Computed values

formula; case; functional; remark; calculated E_LUMO − E_HOMO at Γ for the starting cell without the molecule [eV]
amorphous phase of InGaZnO4; reaction In-O + HBr → In-Br + H-O of one molecule with one In-O bond, low-product bond of 2.07 Å, the attacked In in 6-fold O coordination, the leaving O linked to 1 Ga and 2 In at 98° and 159° to the bond; PBE0-D3(BJ) on r2SCAN+rVV10 geometries; a learned potential made the glass; 3.42